crystal & symmetry & theory & C$_{44}$ [GPa] & Voigt-Reuss-Hill Poisson ratio ν$_{VRH}$ \\
\hline
tetragonal Au1 Br2 Cs1 I1 & I4/mmm & PET-OMAD-S (machine-learned potential) & 2.84 & 0.287 \\